Computed values

| Crystal | Symmetry | Case | Method | Remark | Result |
|---|---|---|---|---|---|
| monoclinic zirconium(IV) oxide | - | Al substituting for Zr paired with the H interstitial, in the q = 0 charge state | r²SCAN | - | Bader charge of O (one atom 1.2 Å from the defect's centre) -1.39 e; Bader charge of O (one atom 1.6 Å from the defect's centre) -1.40 e; Bader charge of O (one atom 2.2 Å from the defect's centre) -1.43 e; Bader charge of O (one atom 2.3 Å from the defect's centre) -1.38 e; Bader charge of O (one atom 2.7 Å from the defect's centre) -1.44 e; Bader charge of O (one atom 2.8 Å from the defect's centre) -1.29 e |
| splitting of chemisorbed CH3CH(CH3)NC(CH3)N into adsorbed CH3CH(CH3)NCCH3 and a nitrogen adatom on Al-terminated θ-CuAl2(001) | - | - | RPBE//rev-vdW-DF2 | - | activation barrier from the adsorbed reactant 1.09 eV |
| isolated neutral Be–Zn diatomic system | - | lowest-lying electronic state obtained | scalar-relativistic r²SCAN | - | energy of the next electron configuration found above the lowest (1.4 Å apart) 0.68 eV; energy of the next electron configuration found above the lowest (1.5 Å apart) 0.68 eV; energy of the next electron configuration found above the lowest (1.6 Å apart) 0.42 eV; energy of the next electron configuration found above the lowest (1.8 Å apart) 0.02 eV; energy of the next electron configuration found above the lowest (2 Å apart) 0.41 eV; energy of the next electron configuration found above the lowest (2.2 Å apart) 0.76 eV |
| dissociation of SiClN(C(CH3)(NCH3))(CH3)* into Me-amd* and SiCl* on Si-terminated NiSi2(111) | - | Me-amd: N,N'-dimethylacetamidinate | r²SCAN+rVV10//rev-vdW-DF2 | not checked against measurements | reaction energy (each species adsorbed separately) 0.25 eV |
| antipolar orthorhombic Pbca HfO2 with a beryllium cation fraction of 3.12% and a compensating oxygen-vacancy concentration of 1.56% of O sites | - | cell and ions relaxed to zero stress, single Hf31BeO63 SQS cell | r²SCAN+rVV10 | - | effective coordination number of Be 3.0; mean bond length of Be 1.575 Å; effective coordination number of Hf 6.7; mean bond length of Hf 2.129 Å; effective coordination number of O 3.3; mean bond length of O 2.103 Å |
| cyclo[C(CH2)CHCHCHCHCH]* on Mo(110) | - | - | rev-vdW-DF2 | - | net Bader charge on the adsorbate -1.25 e; work function change on adsorption (one adsorbate per 1.12 nm²) -0.75 eV; highest harmonic wavenumber of the adsorbate 3079 cm-1 |
| diamond-cubic Ge | Fd-3m | interstitial P, charge +1 | HSE06 | from a small supercell, whose images affect the defect strongly | on-site force constant of P (softest direction) 6.2 eV/Å²; on-site force constant of P (intermediate direction) 12.3 eV/Å²; on-site force constant of P (stiffest direction) 15.4 eV/Å² |
| α-cristobalite SiO2(101) surface with 4.9 single silanol groups per nm² | - | surface O atom (bonded to Si, and to Si of the adsorbate; 0.4 Å below the adsorbate-free surface's top heavy atom) beside the adsorbed product of the step O-H* + SiPh(OMe)3 → O-Si(OMe)3* + C6H6, adsorbate coverage of 0.61 per nm² | r²SCAN on r²SCAN+rVV10 geometries | the product may have lower forms | Bader charge of O (ground state) -1.63 e; Bader charge of O (with the core hole, counting its charge) -0.91 e |
| the gas-phase dissociative ionization e⁻ + MoCl2 → MoCl + Cl⁺ + 2 e⁻ | - | - | PBE0-D3(BJ)//ωB97X-D3(BJ) | not checked against measurements | thermochemical threshold energy at 0 K 16.87 eV |
| polar Pca2₁ ZrO2 containing Dy on 6.25% of cation sites together with compensating O-site vacancies on 1.56% of O sites | - | σ = 0, Zr30Dy2O63 SQS (one configuration), monodomain, direction 1 = longest axis, direction 3 = +P defined from the fluorite structure | r²SCAN+rVV10 | not checked against measurements | piezoelectric constant e33 -1.55 C/m²; piezoelectric constant e31 -1.29 C/m²; piezoelectric constant e32 -1.82 C/m²; piezoelectric constant e15 -0.18 C/m²; piezoelectric constant e24 0.71 C/m² |
| gas-phase dissociative electron attachment e⁻ + Se(NEtMe)(OH) → Se(OH) + NEtMe⁻ | - | - | B2GP-PLYP-D3(BJ)//ωB97X-D3(BJ) | not checked against measurements | thermochemical threshold energy at 0 K 1.66 eV |
| amorphous gallium zinc oxide with an atomic Ga:Zn ratio of 2:1 | - | O atom (bonded to 2 Ga and 1 Zn; 2.33 Å from the defect) at an O vacancy (charge 0; the missing O was bonded to 3 Ga; nearest metals Ga at 1.4 Å, Ga at 1.6 Å, Ga at 2.3 Å, Zn at 3.2 Å and Ga at 3.3 Å) | r²SCAN | such values missed their lab check; a learned potential made the glass | quadrupole coupling C_Q of ¹⁷O -4.14 MHz; field-gradient asymmetry η 0.83 |
| gaseous IrCl(OH)⁺ | - | singlet, cation of: chloro(hydroxo)iridium | PBE0-D3(BJ)//ωB97X-D3(BJ) | a ground state's spin is unsure | electronic energy of the triplet relative to the singlet 0.02 eV; electronic energy of the quintet relative to the singlet -0.07 eV |
| OH on Si-terminated TaSi2(10-12) | - | - | r²SCAN+rVV10//rev-vdW-DF2 | the same calculation in rev-vdW-DF2 missed its lab check | formation energy (against H2O(g) and H2(g)) -1.26 eV |
| isolated neutral Cr–Ni diatomic system | - | lowest-lying state found, central collision (b = 0), energy in the centre-of-mass frame | scalar-relativistic MP2 | not checked against measurements; less sure, as one determinant describes the pair poorly; far from CCSD(T), as second order isn't enough | distance of closest approach (at 10 eV) 1.298 Å |
| gallium mononitride | - | antisite Ga on the N sublattice, charge +1, spin 3/2, about C3v symmetry, nucleus: Ga with 4 Ga at 2.33 to 2.34 Å, part of the defect and with the most spin | DD-PBE0 on HSE06 geometries | - | quadrupole coupling eQVzz/h of ⁶⁹Ga -0.62 MHz; net spin on the atom (in its Voronoi cell) 1.064 electrons |
| isolated neutral Ni–Cu diatomic system | - | lowest state found, positive when the dipole vector (− to +) points toward Cu | scalar-relativistic r²SCAN | - | dipole moment (0.25 Å apart) -0.14 D; dipole moment (0.3 Å apart) -0.29 D; dipole moment (0.35 Å apart) -0.58 D; dipole moment (0.4 Å apart) -0.25 D; dipole moment (0.45 Å apart) -0.32 D; dipole moment (0.5 Å apart) -0.34 D |
| hexagonal tungsten monocarbide | - | - | TASK | not checked against measurements | ballistic conductance per area (across the (0001) plane) 0.215 ×10¹⁵ S/m²; ballistic conductance per area (across the (10-10) plane) 0.255 ×10¹⁵ S/m²; ballistic conductance per area (across the (11-20) plane) 0.255 ×10¹⁵ S/m²; ballistic conductance per area (across the (10-11) plane) 0.258 ×10¹⁵ S/m²; ballistic conductance per area (mean over all planes) 0.254 ×10¹⁵ S/m² |
| H⁻ + SiH·py channel in gas-phase DEA to the pyridine adduct SiH2·py | - | py: pyridine | PBE0-D3(BJ)//ωB97X-D3(BJ) | not checked against measurements | thermochemical threshold energy at 0 K 2.28 eV |
| a-InGaZnO (In:Ga:Zn = 2:1:2) | - | O atom (bonded to 3 In and 1 Ga; to 2 In and 1 Ga without the defect; 3.73 Å from the defect) at interstitial H (charge -1; as H on metal; nearest metals Zn at 1.6 Å, Ga at 1.8 Å, In at 3.0 Å, Zn at 3.5 Å and In at 3.5 Å) | r²SCAN | such values missed their lab check; a learned potential made the glass; usually not the lowest form at this charge; includes a lasting rearrangement of the glass | quadrupole coupling C_Q of ¹⁷O 4.15 MHz; field-gradient asymmetry η 0.61 |
| shorted metal/AlN/metal structure ((0001)-oriented wurtzite film, Hf(0001) electrodes) | - | 8 cation planes thick, hcp Hf strained to fit the film, single domain | HSE06 band edges on the r²SCAN+rVV10 line-up | this method missed its lab check; an interface reacted | electron barrier (interface that the polarization points away from) 2.48 eV; electron barrier (interface that the polarization points toward) 2.89 eV; hole barrier (interface that the polarization points away from) 3.20 eV; hole barrier (interface that the polarization points toward) 2.79 eV |
| a 2-atom In cluster on Ru(0001), with a quarter layer of O in hcp hollows (2×2) | - | lowest form found, unreacted with the surface | PBEsol | the same calculation in r2SCAN+rVV10 missed its lab check | binding energy per atom against isolated adatoms (positive if bound) 0.11 eV; energy to detach one atom as an isolated adatom 0.21 eV; binding energy per atom against free atoms (positive if bound) 3.21 eV |
| an antiparallel bilayer of SnS2 with its upper layer shifted 5/12 of the cell's long diagonal from AbC CbA stacking | - | at -4% biaxial strain, sites lettered from the bottom, anions in capitals, AbC AcB is at 1/3 | r²SCAN+rVV10 | not checked against measurements | energy relative to AbC AcB stacking 7.31 meV per unit cell; interlayer spacing between the facing atomic planes 3.192 Å; electrostatic potential step (vacuum above minus below) -1.3 mV |
| amorphous In2O3 | - | H atom (of a hydroxyl; nearest O at 0.970 and 2.29 Å; its O has In at 2.23 Å (which has 6 O), In at 2.32 Å (6 O), In at 2.33 Å (6 O)) at interstitial H (charge +1; as a hydroxyl; nearest metals In at 2.5 Å, In at 2.6 Å, In at 2.7 Å, In at 2.8 Å and In at 3.0 Å) | HSE06 on r²SCAN geometries | such values missed their lab check, which had only other elements; a learned potential made the glass | quadrupole coupling C_Q of ²H 0.292 MHz; field-gradient asymmetry η 0.03 |